{"compound": "gaseous YCl2(SMe2)", "system": "name: dichloro(dimethyl sulfide)yttrium", "method": "ωB97M-V//ωB97X-D3(BJ)", "remark": "not checked against measurements", "adiabatic ionization potential [eV]": 5.37}
{"compound": "a-SiBCN (8 at.% H, Si28B24N54C8H10 supercell)", "system": "reaction Si-N + H2O → Si-OH + H-N of one molecule with one Si-N bond, for a single 1.86 Å bond selected for its low transition-state energy, attacked Si coordinated by 3 N and 1 C, leaving N by 3 Si at 107° and 119° to that bond", "method": "PBE0-D3(BJ) on r2SCAN+rVV10 geometries", "remark": "the same calculation in r2SCAN+rVV10 missed its lab check on reaction energies; the glass is a bond-switching model; this glass's gap and easiest reactions may be those of defects", "overall reaction energy from the free gas molecule and guest-free glass to the product (negative if downhill) [eV]": -1.87}
{"compound": "amorphous Ta2O5 with 4.7 OH per 100 Å² of surface", "system": "reaction RuCp2 → Ru(C5H5)* + C5H5* (RuCp2 = bis(cyclopentadienyl)ruthenium), cell footprint 1.27 nm², gas pressure set to 10 Pa", "method": "transition-state theory on r2SCAN+rVV10", "remark": "this method missed its lab check on sticking probabilities; one patch of a glass that a learned potential made; the product can fall back, so it assumes a further step that takes 1 s; the saddle may be that of another motion; the slab has a lower form; with estimated vibrations", "lg(r_net / s⁻¹) per site, competing pathways excluded, T = 150 °C": -25.2, "lg(r_net / s⁻¹) per site, competing pathways excluded, T = 250 °C": -22.9, "lg(r_net / s⁻¹) per site, competing pathways excluded, T = 350 °C": -21.4, "lg(r_net / s⁻¹) per site, competing pathways excluded, T = 450 °C": -20.3}
{"compound": "interstitial O at the (011) twin boundary in MnP-type NiSi", "system": "most stable site, one solute atom per 0.66 nm²", "method": "r2SCAN", "solute-to-nearest-Si distance for the O solute [Å]": 1.64, "solute-to-nearest-Ni distance for the O solute [Å]": 1.96, "Bader charge of the O solute [e]": -1.43, "Voronoi atomic volume of segregated O [Å^3]": 9.8}